Calculated properties

formula; space group; experiment; method; shear modulus of elasticity [GPa]; elastic modulus (E) [GPa]
KYPt2As2; P63/mmc; -; DFT (r2SCAN); 27; 70
Sc3AlN; Pm-3m; Young's modulus 249 GPa (cubic); DFT (r2SCAN); 94; 222
MgAlB4; P6/mmm; -; DFT (PBE); 130; 311
U2PbO4Cl4; C2/m; -; r²SCAN+rVV10; 26; 66
AlRbGe2O6; P-31m; -; r²SCAN+rVV10; 39; 100
Sr3O2Cl2; R-3m; -; r²SCAN+rVV10; 19; 47
Al2MgO4; P2/c; "Al2MgO4 (cubic, Fd-3m): shear modulus 108.5 GPa; Al2MgO4 (spinel, Fd-3m): Young's modulus 238 GPa (ceramic, 5% porosity)"; DFT (r2SCAN); 102; 253
CrCaF6; R-3; -; r²SCAN+U; 16; 34
Zn2Ba; Imma; -; DFT (r2SCAN); 9; 24
BiYO4; P2/c; -; DFT (r2SCAN); 43; 116
ScMgSe2; P-3m1; -; DFT (r2SCAN); 46; 114
AlGaLu; P-6m2; -; DFT (r2SCAN); 65; 156